Computed values

We ran r2SCAN meta-GGA on Y2PdGa10 (space group I4/mmm) and found that its CIELAB lightness L* is 84, its CIELAB a* (+ red, − green) is -1, its colour coordinate b* is 1 and its CIELAB chroma is 1.

We ran r2SCAN meta-GGA on tetragonal La<sub>2</sub>Pd<sub>4</sub>Sb<sub>3</sub>As (space group P-4m2) and found that its total DOS at the Fermi energy calculated with SOC is 0.35 per eV per atom.